Calculated properties

[WC] Zr2Ti3VO2 (space group Imm2), -3.6% uniaxial strain parallel to [010]: electronic DOS in a window of about ±0.2 eV centered on the Fermi energy = 0.644 states/eV per atom
[MS0] Pb2Fe2OS2F2 (space group I4/mmm), at 4 GPa: magnetic moment = 0.9 μ_B/atom